Calculated properties

When an O atom (neighbours Zn at 2.02 Å (which has 5 O), In at 2.22 Å (6 O), In at 2.24 Å (6 O), In at 2.32 Å (6 O); 2.56 Å from the defect) at interstitial H (charge -1; as H on metal; nearest metals Ga at 1.6 Å, In at 2.5 Å, In at 2.8 Å, In at 3.1 Å and Ga at 3.2 Å) in amorphous InGaZnO₄ is calculated with HSE06 ΔSCF on r2SCAN geometries (remark: not checked against measurements; a learned potential made the glass; usually not the lowest form at this charge; without the cell's charged background, about 0.2 eV higher per unit of positive charge), the oxygen 1s core-level binding energy minus its mean value in the film without defects is -0.69 eV. We ran r2SCAN ΔSCF on r2SCAN+rVV10 geometries on an O atom (in Cl3H2HfO3Si; bonded to H and Si; accepting an H bond from O, donating an H bond to O; one of 2 alike) of the adsorbed product of the step Si-O-H* + HfCl4 → Si-O-HfCl3* + HCl (earlier: SiCl4 binds at O-H and loses Cl as HCl, then H2O replaces the grafted group's Cl with OH, releasing HCl (three times)) on (101) surface of α-cristobalite SiO₂ with a single-silanol density of 4.9 nm⁻² (coverage 0.61 per nm²) (remark: not checked against measurements; the product may have lower forms) and found that its O 1s XPS peak shift in binding energy, referenced to O with 2 bonded H neighbours in H₂O vapour is -1.95 eV, its initial-state term of ΔEB(O 1s) relative to O attached to 2 H in H₂O gas is 0.23 eV and its screening term in ΔEB(O 1s) relative to O bound to 2 H in H₂O(g) is -2.18 eV. When an O atom (bonded to 2 Si at 1.62 to 1.67 Å with an angle of 119°; 1.4 Å from the defect's centre; 1.3 Å into the Si from the interface) at a regular Si-Si bond with added H and NH2 (charge 0; 0.4 Å into the Si from the interface) in a stack of Si(001) with an overlayer of SiO₂ (model 2) is calculated with HSE06 ΔSCF (remark: atoms' shifts narrowly missed their lab check; one small model of the interface; includes this model's interface dipole), the core-level shift (CLS) of O 1s from its mean binding energy inside the pristine (defect-free) amorphous SiO₂ is -1.65 eV. We ran HSE06 ΔSCF on an O atom (bonded to 1 Si at 1.67 Å and 2 In at 2.09 to 2.24 Å; 2.7 Å from the defect's centre; 0.3 Å into the amorphous SiO2 from the interface) at an O vacancy with added 2 F (charge 0; 1.3 Å into the amorphous InGaZnO4 from the interface) in a stack of a-SiO₂/a-InGaZnO₄ stack (remark: atoms' shifts narrowly missed their lab check; one small model of the interface) and found that its change in the same atom's O 1s binding energy on introducing the defect is 0.41 eV.